When ZnBaSe2 (P42/m, no. 84) is calculated with PBEsol, the modulus of rigidity (Hill average) is 12.84 GPa, the Hill-averaged Young's modulus is 33.16 GPa, the C11 is 39.47 GPa, the C12 is 13.06 GPa, the C13 is 21.68 GPa and the C33 is 54.58 GPa.
When a (010) slab of ZnCdMgTe3 (Cm, no. 8) (film thickness 8.9 Å) is calculated with PET-OMat-S (machine-learned potential), the surface energy is 0.23 J/m2.
When a (100) slab of AlIrO4 (Cmmm, no. 65) (film thickness 6.2 Å) is calculated with r2SCAN, the density of states N(E) averaged over approximately EF ± 0.2 eV is 0.429 states/eV per atom.
We ran HSE06+D3(BJ) on neutral interstitial Ga (Ga_i) in Ga4TeSe3 (P21/m, no. 11) (supercell of 32 atoms) and found that its computed maximum gap around the Fermi energy is 1.309 eV and its computed HOMO-LUMO energy gap ΔEHL is 0.000 eV.